Calculated properties

We ran r²SCAN and PBEsol+U on Cu2ScO4 in I4_1/a and found that its static dielectric constant is 17.2.
When Ruddlesden-Popper Sr2FeO4 is calculated with PBEsol, the a-axis resistivity at 300 K is 44 μΩ-cm and the ρc(300 K) is 360 μΩ-cm.
We ran HSE06 on the Nb 3d5/2 core level of wolframite-type ScNbO4 and found that its EB referred to the valence-band maximum (VBM) is 202.85 eV.
We ran PBEsol+SOC on Sr2ZnSn3 in P6_3/mmc and found that its superconducting Tc (mu* = 0.10) is 0.00 K and its superconducting Tc (mu* = 0.16) is 0.00 K.
When Sr3AlSb3 in Cmce (T = 300 K) is calculated with r²SCAN+rVV10, the a-axis κph within one 100 nm crystallite is 0.93 W/(m K), the lattice thermal conductivity along the b axis within a single 100 nm grain is 1.1 W/(m K) and the lattice contribution to the thermal conductivity along c within one grain of size 100 nm is 1.2 W/(m K).
We ran r2SCAN on half-Heusler TbNiSb in F-43m and found that its static dielectric constant is 19.9.
We ran r2SCAN on Zr2Se in Pnnm and found that its maximum phonon frequency is 249 cm⁻¹, its average phonon frequency ⟨ω⟩ is 166 cm⁻¹, its first-moment Debye temperature is 318 K, its width of the widest forbidden frequency range between phonon bands is 0 cm⁻¹, its zero-point energy is 30.8 meV per atom and its constant-volume specific heat capacity at 298 K is 0.270 J g⁻¹ K⁻¹.
We ran PBEsol+SOC on 4H-Au and found that its ρ(300 K) is 3.4 μΩ-cm. In the lab, Au (Fm-3m) shows a resistivity of 2.4 μΩ cm (300 K).
We ran r2SCAN on Na3Sc2(BO3)3 in R-3c and found that its B–O nearest-neighbor distance is 1.37 Å, its Sc–O nearest-neighbor distance is 2.01 Å and its Na–O nearest-neighbor distance is 2.43 Å.
When K2CoV2O7 in P-42_1m is calculated with r²SCAN+U, the root-mean-square displacement of K along one axis at 0 K is 0.066 Å, the root-mean-square displacement of Co along one axis at 0 K is 0.047 Å, the root-mean-square displacement of V along one axis at 0 K is 0.043 Å and the root-mean-square displacement of O along one axis at 0 K is 0.069 Å.
When 4H-BaRuO3 (T = 600 K) is calculated with r2SCAN, the third-order force as a percentage of the second-order force for classical thermal displacements is 27, the four-phonon percentage of the total scattering rate of heat-carrying phonons is 19 and the percent of lattice heat conduction due to interband phonon tunneling is 23.
We ran r²SCAN+SOC on electrons in Ga4GeSb2Te in I-42m (remark: The undoped crystal's own electrons and holes change the coefficient by 10 μV/K or more up to 10¹⁸ per cm³ at 600 K and up to 10¹⁹ at 900 K, and the second set's often at heavier doping and lower temperature too. Those values hang on the gap, and on giving electrons and holes the same relaxation time. r2SCAN usually makes a gap too narrow. HSE06 gives these bands a gap of 0.74 eV) and found that its peak thermoelectric power factor per relaxation time at 300 K is 6.8 ×10¹⁰ W/(m K² s), its peak thermoelectric power factor per relaxation time at 600 K is 29 ×10¹⁰ W/(m K² s) and its peak thermoelectric power factor per relaxation time at 900 K is 62 ×10¹⁰ W/(m K² s).
We ran r2SCAN on SrGaSbO in P6_3mc (remark: signs depend on the cell's orientation) and found that its ionic Pockels tensor component r51^ion is 1.04 pm/V, its ionic Pockels tensor component r33^ion is 0.30 pm/V and its ionic Pockels tensor component r13^ion is 0.28 pm/V.
When Nb2Ir2GaSb in I-42d (at 300 K) is calculated with r2SCAN, the κL,a is 19 W/(m K), the κ_lat (b axis) is 19 W/(m K) and the c-axis phonon thermal conductivity kph is 17 W/(m K).
When electrons in Ca3MgO4 in Pmmm is calculated with HSE06+SOC, the thermoelectric power at 300 K and a carrier density of 1e+18 cm⁻³ is -454 μV/K, the thermoelectric power at 300 K and a carrier density of 1e+19 cm⁻³ is -263 μV/K, the thermoelectric power at 300 K and a carrier density of 1e+20 cm⁻³ is -121 μV/K and the thermoelectric power at 300 K and a carrier density of 1e+21 cm⁻³ is -44 μV/K.
When electrons in KAlF4 in P21/m is calculated with HSE06+SOC, the peak thermoelectric power factor per relaxation time at 300 K is 3.1 ×10¹⁰ W/(m K² s), the peak thermoelectric power factor per relaxation time at 600 K is 8.8 ×10¹⁰ W/(m K² s) and the peak thermoelectric power factor per relaxation time at 900 K is 16 ×10¹⁰ W/(m K² s).